Computed values

## monoclinic HfO2 (P2_1/c), hafnium vacancy, spin state with total moment 1 μB for defect charge -1 and 0 μB for defect charge -2, metastable form of the defect at charge -2
HSE06 results
remark: one charge is never the lowest (negative U); one vibration describes it poorly; the host also self-traps holes; such values missed their lab check
emission width at 0 K (hole capture at charge -2): 0.50 eV